Computed values

Task: estimate the PBEsol result for Ga2S2Te (I41md) (+2.4% biaxial strain in the (001) plane).
Answer: energy difference ΔE with respect to the unstrained lattice 5.085 meV/atom and average in-plane stress (tensile positive) 1.424 GPa

Task: estimate the revPBE result for a sheet of SnSb2S2Te2 (+4% biaxial strain in its plane).
Answer: energy difference ΔE with respect to the unstrained lattice 18.78 meV/atom and avg. in-plane σ_2D (tension > 0) 3.416 N/m

Q: What does PBEsol give for MnO (R-3m) (-1.5% biaxial strain in the (0001) plane) (remark: doubtful)?
A: The energy difference ΔE with respect to the unstrained lattice is 4.209 meV/atom.

Q: What does CHGNet 0.3.0 (machine-learned potential) give for PtNiGe2 (P21/c) (-2.4% uniaxial strain along [001])?
A: The energy difference ΔE with respect to the unstrained lattice is 2.222 meV/atom and the stress along the uniaxial loading direction (positive for tension) is -1.748 GPa.

Q: What does PBEsol give for CuPt-ordered Ga2AsSb (+3% uniaxial strain along [0001])?
A: The energy difference ΔE with respect to the unstrained lattice is 7.480 meV/atom and the stress along the uniaxial loading direction (positive for tension) is 3.142 GPa.

Task: estimate the MACE-MPA-0+D3(BJ) (machine-learned potential) result for 2H-SnS2 (+0.5% biaxial strain in the (0001) plane).
Answer: energy difference ΔE with respect to the unstrained lattice 0.620 meV/atom and average in-plane stress (tensile positive) 0.885 GPa

Q: What does LDA give for GaSb (I-4m2) (-2.25% uniaxial strain along [110], other dimensions held) (remark: doubtful)?
A: The energy difference ΔE with respect to the unstrained lattice is 5.545 meV/atom.

Task: estimate the PET-MAD-S 1.6 (machine-learned potential) result for HfZrTiN3 (P3m1) (+2% uniaxial strain along [0001]).
Answer: energy difference ΔE with respect to the unstrained lattice 3.799 meV/atom and stress along the uniaxial loading direction (positive for tension) 5.475 GPa

Task: estimate the MACE-MPA-0 (machine-learned potential) result for SnSiGe2 (P3m1) (-3% uniaxial strain along [1-100]).
Answer: energy difference ΔE with respect to the unstrained lattice 5.308 meV/atom and stress along the uniaxial loading direction (positive for tension) -2.235 GPa

Q: What does PET-MAD-S 1.6 (machine-learned potential) give for Rh2Al5 (P63/mmc) (+1.5% biaxial strain in the (10-10) plane)?
A: The energy difference ΔE with respect to the unstrained lattice is 5.180 meV/atom and the average in-plane stress (tensile positive) is 3.552 GPa.

Q: What does PET-OMat-S (machine-learned potential) give for InScMn2O6 (P-3m1) (-3.6% biaxial strain in the (0001) plane)?
A: The energy difference ΔE with respect to the unstrained lattice is 28.36 meV/atom and the average in-plane stress (tensile positive) is -11.35 GPa.

Q: What does rigid-ion Morse (force field) give for TiSn2Si3O12 (P2) (+2% biaxial strain in the (100) plane)?
A: The energy difference ΔE with respect to the unstrained lattice is 1.760 meV/atom and the average in-plane stress (tensile positive) is 0.851 GPa.

Task: estimate the PBE result for Zn6STe5 (Cm) (+2% biaxial strain in the (010) plane, other dimensions held).
Answer: energy difference ΔE with respect to the unstrained lattice 6.436 meV/atom and average in-plane stress (tensile positive) 2.049 GPa

Task: estimate the SevenNet-l3i5 (machine-learned potential) result for TiHfO4 (Cmmm) (+0.8% biaxial strain in the (001) plane).
Answer: energy difference ΔE with respect to the unstrained lattice 1.546 meV/atom and average in-plane stress (tensile positive) 2.620 GPa

Q: What does Vashishta (force field) give for 15R-SiC (+2.4% biaxial strain in the (0001) plane)?
A: The energy difference ΔE with respect to the unstrained lattice is 15.61 meV/atom and the average in-plane stress (tensile positive) is 9.597 GPa.

Task: estimate the PBEsol result for Cu2GaScO4 (P-3m1) (+1.8% shear strain between [11-20] and [0001]).
Answer: energy difference ΔE with respect to the unstrained lattice 0.270 meV/atom and τ_shear 0.401 GPa

Task: estimate the GFN1-xTB (tight binding) result for Pb3CdTe4 (Imma) (-0.8% biaxial strain in the (100) plane).
Answer: energy difference ΔE with respect to the unstrained lattice 2.574 meV/atom and average in-plane stress (tensile positive) -1.878 GPa

Q: What does SevenNet-l3i5 (machine-learned potential) give for W6MoN7 (Cm) (+1% uniaxial strain along [010], other dimensions held)?
A: The energy difference ΔE with respect to the unstrained lattice is 1.632 meV/atom and the stress along the uniaxial loading direction (positive for tension) is 4.950 GPa.

Task: estimate the PBEsol result for Zn2SeTe (R3m) (-1.2% biaxial strain in the (0001) plane).
Answer: energy difference ΔE with respect to the unstrained lattice 3.365 meV/atom

Task: estimate the PBE result for Sn2HfGeN4 (Cm) (+3.6% shear strain between [100] and [010]).
Answer: energy difference ΔE with respect to the unstrained lattice 2.982 meV/atom and τ_shear 1.683 GPa

Task: estimate the PBE result for an isolated sheet of C (+4.8% biaxial strain in its plane).
Answer: energy difference ΔE with respect to the unstrained lattice 136.4 meV/atom and avg. in-plane σ_2D (tension > 0) 15.77 N/m

Task: estimate the EAM (force field) result for Ti3Al (P63/mmc) (-2.25% biaxial strain in the (0001) plane).
Answer: energy difference ΔE with respect to the unstrained lattice 14.30 meV/atom and average in-plane stress (tensile positive) -6.270 GPa

Task: estimate the PET-MAD-S 1.6 (machine-learned potential) result for HgZn7Se4S4 (Pm) (+2% biaxial strain in the (001) plane, other dimensions held).
Answer: energy difference ΔE with respect to the unstrained lattice 7.991 meV/atom and average in-plane stress (tensile positive) 2.800 GPa

Q: What does r2SCAN give for Zn4GeSiO8 (I-4) (+1% uniaxial strain along [110])?
A: The energy difference ΔE with respect to the unstrained lattice is 0.424 meV/atom and the stress along the uniaxial loading direction (positive for tension) is 1.171 GPa.

Task: estimate the PBEsol result for KNa2Cl3 (Immm) (+1% uniaxial strain along [100]).
Answer: energy difference ΔE with respect to the unstrained lattice 0.088 meV/atom and stress along the uniaxial loading direction (positive for tension) 0.291 GPa

Task: estimate the r2SCAN result for Nb2CN (P4/nmm) (-1.6% uniaxial strain along [001]) (remark: doubtful).
Answer: energy difference ΔE with respect to the unstrained lattice 5.988 meV/atom

Task: estimate the PBE+D3(BJ) result for wurtzite AlSb (+0.75% biaxial strain in the (0001) plane).
Answer: energy difference ΔE with respect to the unstrained lattice 1.234 meV/atom and average in-plane stress (tensile positive) 0.889 GPa

Task: estimate the MACE-MPA-0 (machine-learned potential) result for Co2AgPd (P-6m2) (-1.6% uniaxial strain along [1-100]).
Answer: energy difference ΔE with respect to the unstrained lattice 1.997 meV/atom and stress along the uniaxial loading direction (positive for tension) -2.846 GPa

Task: estimate the PBE result for LuScTa2O8 (P2) (-2.25% biaxial strain in the (001) plane, other dimensions held).
Answer: energy difference ΔE with respect to the unstrained lattice 15.05 meV/atom and average in-plane stress (tensile positive) -9.128 GPa

Task: estimate the rigid-ion Morse (force field) result for Mg7ZnO8 (Cmmm) (-0.75% uniaxial strain along [100]).
Answer: energy difference ΔE with respect to the unstrained lattice 0.438 meV/atom and stress along the uniaxial loading direction (positive for tension) -1.987 GPa

Task: estimate the PET-OMat-S+D3(BJ) (machine-learned potential) result for MgZnHg6SeSTe6 (R3m) (+1.5% biaxial strain in the (0001) plane).
Answer: energy difference ΔE with respect to the unstrained lattice 3.171 meV/atom and average in-plane stress (tensile positive) 1.039 GPa

Q: What does PET-OMAD-S (machine-learned potential) give for InSb (Immm) (-1% biaxial strain in the (100) plane)?
A: The energy difference ΔE with respect to the unstrained lattice is 1.534 meV/atom and the average in-plane stress (tensile positive) is -0.932 GPa.